Formula  Space group  System  Method  Remark  Result
short-circuited W(110)/Hf₀.₅Zr₀.₅O₂(001)/W(110) capacitor with a polar Pca2_1 film  -  t = 8 cation layers, ordered alloy, bcc W strained to film, monodomain, abrupt interfaces, P = 0 for cubic fluorite, +1/2 F per outermost cation at top interface, P up (toward top)  PBEsol with a finer k-mesh on r2SCAN+rVV10 geometries  the same calculation in HSE06 missed its lab check  n-type Schottky barrier with polarisation pointing away from the interface 1.47 eV; Schottky barrier for electrons Φ_Bn (P toward the contact) 1.69 eV; p-type Schottky barrier with polarisation pointing away from the interface 2.60 eV; E_F − E_V at the interface that the polarisation points towards 2.38 eV
reaction VO₂Cl(g) + e⁻ → VOCl(g) + O⁻(g)  -  -  r2SCAN-D4//ωB97X-D3(BJ)  not checked against measurements  E_th (thermochemical, 0 K) 4.52 eV
vapor-phase ligand metathesis of Al(C₂H₅)₃ with Al(CH₃)₃ giving Al(C₂H₅)₂(CH₃) and Al(C₂H₅)(CH₃)₂  -  -  ωB97X-D3(BJ)  -  reaction entropy change ΔS at 298 K and a pressure of 1 bar 22.0 J/(mol K); ΣZPE(products) − ΣZPE(reactants) 0.4 kJ/mol
the reaction cyclo[CH(SiH3)CHCHCHCH]* → cyclo[CH(SiH2)CHCHCHCH]* + H* on Si-terminated PtSi(011) (axes b < a < c)  -  -  RPBE//rev-vdW-DF2  not checked against measurements  ΔE_rxn (species adsorbed separately) -0.64 eV
reaction Ru(PhEt)(chd)* → Ru(cyclo[CH2CHCHCHCHCH])(PhEt)* + H* on Ru(0001)  -  PhEt: ethylbenzene, chd: 1,3-cyclohexadiene  r2SCAN+rVV10//rev-vdW-DF2  the same calculation in rev-vdW-DF2 missed its lab check  intrinsic activation energy of the surface step, from the adsorbed reactant 1.34 eV; energy of the activated complex relative to the reactant in the gas phase -1.05 eV
cadmium-doped Hf₀.₅Zr₀.₅O₂, monoclinic P21/c polymorph, 9.38% cation-site substitution, 4.69% of O sites vacant as compensation  -  stress-free, Zr₁₅Hf₁₄Cd₃O₆₁ SQS supercell, one configuration  r2SCAN+rVV10  not checked against measurements  average high-frequency dielectric constant ε_∞ 4.64
amorphous Ga-Zn oxide (Ga:Zn = 2:1)  -  Ga atom (neighbours O at 1.82, 1.88 and 1.94 Å; H at 1.58 Å; nearest metal Zn at 2.88 Å; 1.58 Å from the defect) at interstitial H (charge -1; as H on metal; nearest metals Ga at 1.6 Å, Ga at 1.9 Å, Ga at 2.6 Å, Zn at 2.7 Å and Zn at 3.2 Å)  DFT-r2SCAN  not checked against measurements; a learned potential made the glass; usually not the lowest form at this charge; without the cell's charged background, about 0.2 eV higher per unit of positive charge; with the core hole its sign may differ  Ga 1s binding energy shift in the initial-state approximation, relative to the Ga mean in the pristine film 0.41 eV; Ga 1s binding energy shift without final-state effects, relative to the same atom in the absence of the defect 0.34 eV
a-SiCN:H with 39 at.% H (modeled as Si₃₆N₂₂C₂₈H₅₄)  -  reaction Si-C + H2 → Si-H + H-C of one molecule with one Si-C bond, lowest of all such bonds tested  r2SCAN+rVV10  this method missed its lab check on reaction energies; the glass is a bond-switching model  Δ_rE relative to the infinitely separated molecule and glass, negative if exoergic -1.13 eV
elementary step H₂* + Cl* → HCl* + H* on RhAl(110) with mixed Al/Rh termination  -  -  RPBE//rev-vdW-DF2  not checked against measurements  ΔE_rxn (species adsorbed separately) 0.75 eV
Pd (palladium)  Fm-3m  vacancy-trapped chlorine, nearest neighbors of Cl: 12 Pd  DFT-r2SCAN  not checked against measurements; run without spin, though r2SCAN would give the crystal moments  E_b of interstitial Cl to the vacancy (no ZPE, E_b > 0 for attraction) 3.08 eV; E_bind(Cl_i–vacancy) incl. ZPE (attraction positive) 3.12 eV
amorphous SiO₂ with 4.1 OH per 100 Å² of surface  -  HfCl4 adsorbed on a full inhibitor layer of CF3COOH (bound by CF3COOH + OH* → C2O2F3* + H2O; 3.4 per nm²), 1.45 nm² of surface per supercell  transition-state theory on ωB97M-V//r2SCAN+rVV10  not checked against measurements; one patch of a glass that a learned potential made; the slab has a lower form; with estimated vibrations  Arrhenius activation energy of molecular desorption at 250 °C 0.76 eV; log10 of the molecular desorption rate constant in s⁻¹ at 150 °C 8.8; log10 of the molecular desorption rate constant in s⁻¹ at 250 °C 10.6; log10 of the molecular desorption rate constant in s⁻¹ at 350 °C 11.7
a-In-Zn-O (In:Zn = 2:1) containing an H_i defect  -  mean of the values at the individual sites  HISS  a learned potential made the glass; not checked against measurements; leaves out levels buried in the valence band, so may be too shallow; some of its traps are shallow in r2SCAN, and may ionise in a larger cell  filled Kohn-Sham defect level relative to the conduction band minimum (charge -1, as a hydroxyl beside two trapped electrons) -0.89 eV